MgPb2SSe2 (space group Imm2), (010) surface, 8.8 Å film
functional: HSE06
electron affinity: 3.26 eV